{"formula": "In₂SnTe", "sg": "I-42d", "case": "n-type carriers", "xc": "HSE06 with spin–orbit coupling", "thermopower at 300 K for a doping level of 1e+18 cm⁻³ [uV/K]": -81, "thermopower at 300 K for a doping level of 1e+19 cm⁻³ [uV/K]": -31}
{"formula": "Sr₅As₂OSe", "sg": "Cmc2₁", "case": "temperature: 300 K", "xc": "r²SCAN+rVV10", "100 × F_cubic/F_harmonic at classical thermal displacements": 18, "four-phonon scattering as a percentage of all scattering of heat-carrying phonons": 8, "coherences' conductivity κ_C as a percentage of total lattice thermal conductivity": 17}
{"formula": "chromium arsenate", "sg": "Imma", "xc": "r²SCAN+U", "magnetic moment [μB per atom]": 0.2}
{"formula": "HfSnO4", "sg": "I41md", "xc": "DFT (r2SCAN)", "maximum e_33 over all directions [C m⁻²]": 0.14, "maximum d_33 over all directions [pC/N]": 0.4, "maximum piezoelectric strain constant in shear [pC/N]": 0.7, "magnitude of the hydrostatic piezoelectric coefficient d_h [pC/N]": 0.1, "longitudinal piezoelectric g constant maximised over direction [mV m/N]": 3.2, "largest electromechanical coupling k_t² [%]": 0.0}
{"formula": "cubic strontium fluoride", "sg": "Fm-3m", "xc": "DFT (r2SCAN)", "r²SCAN-calculated energy gap at 300 K [eV]": 6.50}
{"formula": "LaSc(BO₃)₂", "sg": "R-3", "case": "hole transport", "xc": "r²SCAN with spin–orbit coupling", "thermopower at 300 K for a doping level of 1e+18 cm⁻³ [uV/K]": 724, "thermopower at 300 K for a doping level of 1e+19 cm⁻³ [uV/K]": 526, "thermopower at 300 K for a doping level of 1e+20 cm⁻³ [uV/K]": 331, "thermopower at 300 K for a doping level of 1e+21 cm⁻³ [uV/K]": 158}
{"formula": "In₂WO₆", "sg": "P4₂/mnm", "case": "n-type carriers", "xc": "HSE06 with spin–orbit coupling", "thermopower at 600 K for a doping level of 1e+18 cm⁻³ [uV/K]": -537, "thermopower at 600 K for a doping level of 1e+19 cm⁻³ [uV/K]": -340, "thermopower at 600 K for a doping level of 1e+20 cm⁻³ [uV/K]": -160, "thermopower at 600 K for a doping level of 1e+21 cm⁻³ [uV/K]": -52}
{"formula": "Ba₃SnO₄", "sg": "Pmn2₁", "case": "hole transport", "xc": "r²SCAN with spin–orbit coupling", "thermopower at 600 K for a doping level of 1e+18 cm⁻³ [uV/K]": 638, "thermopower at 600 K for a doping level of 1e+19 cm⁻³ [uV/K]": 440, "thermopower at 600 K for a doping level of 1e+20 cm⁻³ [uV/K]": 249, "thermopower at 600 K for a doping level of 1e+21 cm⁻³ [uV/K]": 100}